Calculated properties

With r²SCAN, we obtain for rhombohedral Ti2GeN (R-3m) an absorption of a small sphere in water (400 to 700 nm) of 17 μm²/μm³ and an absorption of a small sphere in water (700 to 1350 nm) of 6.1 μm²/μm³.

Calculations on Ge4SbTe5 (Immm) with r²SCAN+rVV10 yield an absorption of a small sphere in water (400 to 700 nm) of 5.9 μm²/μm³ and an absorption of a small sphere in water (700 to 1350 nm) of 1.5 μm²/μm³.

With r²SCAN+rVV10, we obtain for La4SnTe3 (I4/mmm) an absorption of a small sphere in water (400 to 700 nm) of 18 μm²/μm³ and an absorption of a small sphere in water (700 to 1350 nm) of 12 μm²/μm³.

Calculations on Ta2W3Mo2 (C2/m) with r²SCAN yield an absorption of a small sphere in water (400 to 700 nm) of 11 μm²/μm³ and an absorption of a small sphere in water (700 to 1350 nm) of 4.2 μm²/μm³.